DFT results

[vdW-DF-C09] AlZn₂Cu₃ (Cmmm, no. 65): atomic volume = 12.3 Å³ per atom
[DFT (PBEsol)] Mg₃Ba₂O₅ (Immm, no. 71): mean electronic dielectric constant ε_∞ = 4.121, long-wavelength index of refraction (isotropic average) = 2.030
[HSE06 hybrid DFT] MgGeP2 (I-42d), -2% biaxial strain in the (100) plane: length of lattice vector c = 10.40 Å, volumetric mass density = 3.059 g/cm^3, ⟨d_NN⟩ = 2.367 Å, minimum first-shell coordination distance d_min of P = 2.311 Å, maximum first-shell P–neighbour separation r_max = 2.528 Å, out-of-plane strain normal to (100) = 1.918 %; vs experiment: unstrained MgGeP2 (sphalerite, F-43m): density = 2.92 g/cm³ (298 K, X-ray)
[rVV10] TiF2 (R3m): minimum optical phonon frequency ω_min at the Γ point (imaginary modes negative) = 293.1 cm-1
[rVV10] Ta2W2O11 (R-3m): C33 = 40.52 GPa, C44 = 19.18 GPa, ν_VRH = 0.298
[HSE06 hybrid DFT] MoTiNb₂ (Fm3̄m, no. 225) (remark: without LO-TO splitting): maximum zone-center phonon frequency (no LO-TO splitting) = 231 cm-1
[PET-MAD-S 1.6 (machine-learned potential)] Ga₂Sc₄N (I4/mmm, no. 139): atomic volume = 18.9 Å³ per atom
[r²SCAN-L] In₂AuPd (P3̄m1, no. 164): atomic volume = 21.9 Å³ per atom